Calculated properties

isolated slab with 6 metal-atom layers built from bulk antipolar Pbca Hf0.5Zr0.5O2 in the (001) orientation, indexed on a 10.0 × 5.2 × 5.1 Å cell, Hf and Zr in alternate planes, bare, doped with 1 Sr for Hf and 1 O vacancy per 53 Å² cell, dopants in the outermost cation layer by r2SCAN+rVV10 (remark: not checked against measurements) → mean Sr ECoN 3.9, mean distance from Sr to its bonded neighbours 2.448 Å, mean net atomic charge of Sr from Bader analysis 1.66 e, shortest Sr–V_O distance 2.33 Å, mean bond-vector change far from the dopant atoms 0.03 Å